Computed values

Formula  Symmetry  Case  Functional  Remark  Result
tetragonal Ni3PdPtFe3  P4mm, No. 99  Co atom occupying a Pd lattice site (Co(Pd)), sublattice concentration 1/4  HSE06  -  density of states within about 0.4 eV of the Fermi energy 0.360 states/eV per atom; near-EF spin polarization -52.02 %; total spin moment ms of the cell 51.74 μ_B; maximum local spin moment 3.442 μ_B
tetragonal Cu2Mg2Ca  I4/mmm, No. 139  Zn atom occupying a Cu lattice site (Zn(Cu)), sublattice concentration 1/10  vdW-DF-cx  -  density of states within about 0.4 eV of the Fermi energy 0.477 states/eV per atom
orthorhombic BiAg3Se4  Pmn21, No. 31  neutral vacant Ag site (Va(Ag)) (site 1 of 2), supercell size: 32 atoms  r²SCAN  doubtful: the cells may differ in a second way, such as a distortion that only some of them made, so their differences needn't come from the stated change  density of states within about 0.4 eV of the Fermi energy 0.588 states/eV per atom
tetragonal AgGdMg2  I4/mmm, No. 139  Zn atom occupying a Mg lattice site (Zn(Mg)), sublattice concentration 1/16  GGA-PBEsol  -  density of states within about 0.4 eV of the Fermi energy 1.049 states/eV per atom; total spin moment ms of the cell 0.001 μ_B; maximum local spin moment 7.160 μ_B
delta-SnAu  -  Si atom occupying a Sn lattice site (Si(Sn)), 4.17% Si substitution  HSEsol  doubtful  density of states within about 0.4 eV of the Fermi energy 0.351 states/eV per atom
WPd9Zn2  P4/mmm  -  vdW-DF-cx  -  density of states within about 0.4 eV of the Fermi energy 0.707 states/eV per atom
tetragonal Al4GaBa2Si3  P-4m2, No. 115  neutral Ga antisite on the Al site (Ga(Al)) (site 2 of 3), supercell size: 30 atoms  r²SCAN  -  density of states within about 0.4 eV of the Fermi energy 0.323 states/eV per atom
rhombohedral Ni3IrY2  R-3m, No. 166  Au atom occupying an Ir lattice site (Au(Ir)), sublattice concentration 1/4  BLYP  -  density of states within about 0.4 eV of the Fermi energy 0.778 states/eV per atom
MgScAu2  Fm-3m  -  GAM  -  density of states within about 0.4 eV of the Fermi energy 0.593 states/eV per atom
trigonal Sn2Zr4CN  P-3m1, No. 164  neutral vacant Zr site (Va(Zr)) (next to 3 N), supercell size: 32 atoms  HSE06  -  density of states within about 0.4 eV of the Fermi energy 0.344 states/eV per atom
tetragonal PdNdSb2  P4/nmm, No. 129  -  HSE06  -  density of states within about 0.4 eV of the Fermi energy 0.482 states/eV per atom; near-EF spin polarization 0.84 %; maximum local spin moment 3.074 μ_B
tetragonal yttrium dicarbide  -  Mo atom occupying an Y lattice site (Mo(Y)), sublattice concentration 1/16  HSE06  -  density of states within about 0.4 eV of the Fermi energy 0.208 states/eV per atom